Calculations on the lanthanum copper iodide La2Cu2I (P-6m2) with DFT (PBEsol) (remark: doubtful: two programs disagree under PBEsol) yield an intraband plasma frequency ω_p (E ∥ c) of 1.473 eV and a ρλ along the c-axis of 62.39 10⁻¹⁶ Ω m². Calculations on the hafnium palladium antimonide Hf2PdSb3 (P-4m2) with r2SCAN meta-GGA (remark: doubtful) yield an intraband plasma frequency ω_p (E ∥ c) of 1.498 eV and a ρλ along the c-axis of 76.29 10⁻¹⁶ Ω m². With r2SCAN meta-GGA, we obtain for ordered Ba0.5Sr0.25Ca0.25 (P4mm) (remark: doubtful) an intraband plasma frequency ω_p (E ∥ c) of 1.529 eV. With r2SCAN meta-GGA, we obtain for the strontium lithium oxide SrLiO2 (P4/mmm) (remark: doubtful) an intraband plasma frequency ω_p (E ∥ c) of 0.669 eV and a ρλ along the c-axis of 134.9 10⁻¹⁶ Ω m². Calculations on Y5Ag intermetallic (P4/mmm) with r2SCAN meta-GGA (remark: doubtful) yield an intraband plasma frequency ω_p (E ∥ c) of 2.226 eV. With DFT-LDA, we obtain for the titanium phosphide TiP (R3m) (remark: doubtful) an intraband plasma frequency ω_p (E ∥ c) of 1.524 eV and a ρλ along the c-axis of 59.19 10⁻¹⁶ Ω m². With r2SCAN meta-GGA, we obtain for In3NAsSb (P3m1) (remark: doubtful) an intraband plasma frequency ω_p (E ∥ c) of 1.047 eV and a ρλ along the c-axis of 220.5 10⁻¹⁶ Ω m². Calculations on Nb2AsP (R3m) (on the lattice of Hf2AsP) with r2SCAN meta-GGA (remark: doubtful) yield an intraband plasma frequency ω_p (E ∥ c) of 5.691 eV and a ρλ along the c-axis of 7.212 10⁻¹⁶ Ω m². With r2SCAN meta-GGA, we obtain for Zn2CdAl2 intermetallic (I4/mmm) (remark: doubtful) an intraband plasma frequency ω_p (E ∥ c) of 6.237 eV. Calculations on Ru2CuAl intermetallic (Pmmm) with DFT (PBEsol) yield an intraband plasma frequency ω_p (E ∥ c) of 6.264 eV, an orientation-averaged ρλ product of 5.068 10⁻¹⁶ Ω m², a product of resistivity and electron mean free path in the ab plane of 4.861 10⁻¹⁶ Ω m², a ρλ along the c-axis of 5.538 10⁻¹⁶ Ω m², a polycrystalline Poisson's ratio ν (Hill average) of 0.314 and a polycrystalline P-wave velocity of 6.183 km/s. With r2SCAN meta-GGA, we obtain for Cu2PtIn (I4/mmm) (on the lattice of Rh2PtIn) (remark: doubtful) an intraband plasma frequency ω_p (E ∥ c) of 7.865 eV. Calculations on the lanthanum gold copper germanide La2AuCuGe2 (P-6m2) with r2SCAN meta-GGA (remark: doubtful: two programs disagree under PBEsol) yield an intraband plasma frequency ω_p (E ∥ c) of 0.719 eV.